[r2SCAN] amorphous InGaZnO4, O atom (bonded to 2 In and 1 Ga; 2.89 Å from the defect) at interstitial H (charge -1; as a hydroxyl; nearest metals Ga at 2.3 Å, Ga at 2.5 Å, Zn at 2.8 Å, In at 2.9 Å and In at 3.0 Å) (remark: such values missed their lab check; a learned potential made the glass; it may ionize in a larger cell; metals trap two of the electrons, and in HSE06 such forms are almost never as stable as charge +1; includes a lasting rearrangement of the glass): ¹⁷O NMR quadrupolar coupling parameter C_Q = -5.35 MHz, electric field gradient asymmetry parameter = 0.51